Simulation summary

- monoclinic NiNbHfGe2 in C2/m, monoclinic: r²SCAN per-atom electron population of the occupied Hf(5d) states 3.2, occupied Hf 5d band center relative to the Fermi level -2.92 eV, per-atom electron population of the occupied Nb(4d) states 4.4, occupied Nb 4d band center relative to the Fermi level -2.32 eV, per-atom electron population of the occupied Ni(3d) states 8.9, occupied Ni 3d band center relative to the Fermi level -2.49 eV
- monoclinic SnHfS4 in C2/m, monoclinic: r2SCAN+rVV10 per-atom electron population of the occupied Hf(5d) states 2.5, per-atom electron population of the occupied Sn(5s) states 1.1, band center ε_5s − E_VBM of occupied Sn states -8.10 eV, per-atom electron population of the occupied Sn(5p) states 2.0, per-atom electron population of the occupied S(3p) states 4.6, band center ε_3p − E_VBM of occupied S states -2.27 eV